First-principles data

V3Nb5S20 (Cm, #8)
functional: r2SCAN+rVV10
number of 4d electrons per niobium atom in filled states: 3.9
number of 3d electrons per vanadium atom in filled states: 3.7
mean energy of the filled vanadium 3d states measured from the Fermi level: -2.34 eV
number of 3p electrons per sulfur atom in filled states: 4.3
mean energy of the filled sulfur 3p states measured from the Fermi level: -3.93 eV

RhCuSiS4 (Imma, #74)
functional: HSE06
calculated Eg: 1.80 eV

U3MnK2O12 (R-3m, #166)
functional: r2SCAN+U
in-plane (ab) hole effective mass: 7.5 m_e
effective mass of holes in the c direction: 1.6 m_e

GaPd7Ca2P3 (I-4m2, #119)
functional: r2SCAN
bulk modulus: 129 GPa

NiZr2Sc (Cmcm, #63)
functional: r2SCAN
average Sc Bader charge: 1.34 e
average Zr Bader charge: 0.29 e
average Ni Bader charge: -1.91 e

NbAgTeO6 (P-31c, #163)
functional: r2SCAN
minimum Te–O interatomic distance: 1.93 Å
minimum Nb–O interatomic distance: 2.00 Å
minimum Ag–O interatomic distance: 2.50 Å

Ir13Ni3 (Amm2, #38)
functional: r2SCAN
electronic density of states at the Fermi level N(EF): 1.09 per eV per atom

C12H10N6 (P-1)
functional: r2SCAN+rVV10
number of 2p electrons per carbon atom in filled states: 2.7
centroid of the occupied C 2p PDOS (E_VBM = 0): -5.85 eV
number of 1s electrons per hydrogen atom in filled states: 0.7
centroid of the occupied H 1s PDOS (E_VBM = 0): -6.93 eV
number of 2p electrons per nitrogen atom in filled states: 3.5
centroid of the occupied N 2p PDOS (E_VBM = 0): -4.95 eV

Co3MgB2 (P6/mmm, #191)
functional: r2SCAN
unscreened free-carrier plasma energy ħω_p: 3.87 eV
unscreened plasma energy (minimum over polarisation directions): 3.61 eV
lowest plasmon energy: 16.87 eV
Q_LSP (−ε′/ε″) at 633 nm: 0.21
opaque-surface solar absorptance α_sol: 47 %
T_lum (film thickness 10 nm): 38 %

Ni2Mg3Si (Fd-3m, #227)
functional: r2SCAN
imaginary part of the dielectric constant due to interband transitions at 3 eV: 14
imaginary part of the dielectric constant due to interband transitions at 5 eV: 5.8

BiAlNi2Zr2 (I-42d, #122)
functional: r2SCAN
minimum Zr–Ni interatomic distance: 2.54 Å
minimum Ni–Al interatomic distance: 2.59 Å
minimum Ni–Bi interatomic distance: 2.69 Å

Al4CoLaSi2 (P4/mmm, #123)
functional: r2SCAN
unscreened free-carrier plasma energy ħω_p: 3.38 eV
unscreened plasma energy (minimum over polarisation directions): 2.94 eV
lowest plasmon energy: 15.58 eV
opaque-surface solar absorptance α_sol: 44 %
T_lum (film thickness 10 nm): 18 %
bandwidth of hyperbolic dispersion: 0.00 eV

C32H28Br2CuN4 (P-1, #2)
functional: r2SCAN+rVV10
average N Bader charge: -1.32 e
average H Bader charge: 0.06 e
average Cu Bader charge: 0.95 e
average C Bader charge: 0.12 e
average Br Bader charge: -0.58 e

SrZrO3 (P4mm)
functional: r2SCAN
energy above the convex hull: 49 meV per atom
atomisation energy per atom: 6.75 eV/atom
crystal density: 5.26 g/cm^3
observed: SrZrO3 (perovskite, Pnma): density 5.458 g/cm³ (from unit-cell volume)

PtIrCo2 (R-3m, #166)
functional: r2SCAN
volume: 13.1 Å³ per atom

Bi2Zr3HfAs2 (P3m1, #156)
functional: r2SCAN
absorption cross section per unit volume of a small sphere in water from 400 to 700 nm: 12 μm²/μm³
absorption cross section per unit volume of a small sphere in water from 700 to 1350 nm: 6.0 μm²/μm³